At the rev-vdW-DF2 level, the band of the Si-O stretch of OH bonded to Si (mixed with the motion of the slab's own bonds; bend of OH bonded to Si; the higher in wavenumber of 2 such; 4 modes per cell) at the reacting site before the step Ga-O-H* + HfCl4 → Ga-O-HfCl3* + HCl (earlier: GaMe3 binds at O-H and loses Me as CH4, then H2O replaces the grafted group's Me with OH, releasing CH4 (twice)) on α-cristobalite SiO2(101) with 4.9 single silanols per nm² (1.6 nm² cell) (remark: not checked against measurements) shows an infrared intensity (per cell, field normal to the surface) of 42 km/mol.